crystal  system  method  sum of Mg atomic spin populations [electrons]  sum of O atomic spin populations [electrons]  sum of Sc atomic spin populations [electrons]  sum of Ti atomic spin populations [electrons]
MgO  Sc_Mg–Ti_Mg pair, charge state +1, spin S = 1, roughly C2v local symmetry  r2SCAN on HSE06 geometries  0.04  0.29  0.17  1.50